Computed values

At the HSE06 level, SrAl2ZrO6 (space group R32) (at 6 GPa) shows a calculated minimum vertical band gap of 5.083 eV.